Calculated properties

PET-MAD-S 1.6 (machine-learned potential) gives Sr$_5$Se$_3$STe in No. 8 a bulk modulus K of 43 GPa.

PET-MAD-S 1.6 (machine-learned potential) predicts that RaPdF$_6$ in No. 166 has a bulk modulus K of 56 GPa.